According to DFT (PBEsol), HfZrAg [P4/mmm] has a B0 of 119 GPa.
At the MACE-MPA-0 (machine-learned potential) level, CaIn2GeO6 [R3] (R3 chemical order, 80% hetero-pairs) shows an energy difference ΔE with respect to the R-3 arrangement having 40% dissimilar-atom pairs of -12.11 meV/atom.
At the DFT (PBEsol) level, In2CrO6 [I-42m] shows an elastic modulus C13 of 109.8 GPa, an elastic modulus C33 of 229.0 GPa, an elastic modulus C44 of 36.10 GPa, a ν_VRH of 0.356, a longitudinal wave velocity of the polycrystalline aggregate of 6.085 km s⁻¹ and a transverse sound velocity vt of the polycrystalline aggregate of 2.873 km s⁻¹.
At the HSE06 hybrid DFT level, BaGe2O3 [C2/c] (under 2 GPa pressure) shows a theoretical smallest direct gap of 2.724 eV and an optical transition energy (median) of 6.839 eV.
At the HSE06 hybrid DFT level, InAsO4 [P21/c] shows a theoretical energy gap of 2.43 eV.
According to PET-OMat-S (machine-learned potential), MgMnTeO6 [P312] (remark: not the ground state) has an elastic modulus C44 of 45.20 GPa, a ν_VRH of 0.268, a longitudinal wave velocity of the polycrystalline aggregate of 6.375 km s⁻¹, a transverse sound velocity vt of the polycrystalline aggregate of 3.591 km s⁻¹ and a Debye temperature ΘD from the average sound velocity of 530.9 K.
At the DFT (PBEsol) level, RuInF6 [R-3m] (remark: not the ground state) shows a cell volume per atom of 15.3 Å³ per atom.
At the r2SCAN+D3(BJ) level, VTaCSe2 [P3m1] shows a formation energy of -0.83 eV/atom.
At the r2SCAN+D3(BJ) level, Se [C2/c] shows an average Se-site bond length (2 nearest neighbors) of 2.353 Å.
At the r2SCAN meta-GGA level, Rh3PtCu3 [R3m] (with the lattice vectors of Co3PtCu3) shows a DOS near EF (about ±0.2 eV) of 1.122 states/eV per atom.
At the PBEsol+DMFT level, Mo3RhPt2 [P3m1] shows a largest long-lived d-shell local moment in the paramagnetic state of 0.130 μ_B, a largest unscreened (instantaneous) d-shell local moment of 1.778 μ_B and a m*/m_band of 1.108.
At the rev-vdW-DF2 level, Cr2S2ClI [Pmm2] shows an a of 3.554 Å, a lattice constant b of 4.701 Å, a lattice parameter c of 8.084 Å, a density ρ of 4.063 g/cm3 and a mean nearest-neighbor separation of 2.436 Å.